We ran r2SCAN meta-GGA on N on Si's site next to a vacancy of Si in diamond cubic Si (Fd-3m) (charge 0, Cs symmetry, local vibrational mode: the highest of 2) and found that its isotope shift of the harmonic wavenumber (¹⁵N in place of ¹⁴N at the defect's N) is -17.8 cm-1.